Formula	Space group	Theory	Plasma energy ħω_p [eV]	Fermi velocity v_F (rms) [×10⁵ m/s]	ρλ [×10⁻¹⁶ Ω m²]	Minimum plasma frequency [eV]	Drude plasma energy (maximum over directions) [eV]	Product of resistivity and electron mean free path along the most favourable axis [×10⁻¹⁶ Ω m²]
SrCa2Pt7B2	R-3m, rhombohedral	DFT (r2SCAN)	2.98	5.38	32.2	2.52	3.72	23.1
Ti3MoB4	Pm, monoclinic	DFT (r2SCAN)	3.58	3.57	14.9	2.59	4.81	8.58
TiCoIn	Cmcm	DFT (r2SCAN)	4.05	5.36	17.1	2.09	4.76	12.4
Sc5Rh6In	Cmmm, orthorhombic	DFT (r2SCAN)	3.08	4.87	27.8	2.95	3.24	25.8
ZrNbRh6	P6_3/mmc, hexagonal	DFT (r2SCAN)	4.75	4.20	10.1	4.65	4.80	9.50
Ca2Cu3Si	R-3m, rhombohedral	DFT (r2SCAN)	4.94	6.19	13.4	4.39	5.88	9.93
ZrNi	Pmma	DFT (r2SCAN)	4.16	4.59	13.7	3.38	4.97	9.73
SrIn2Ge	P2_1/m, monoclinic	DFT (r2SCAN)	2.98	6.06	37.1	1.69	3.65	26.1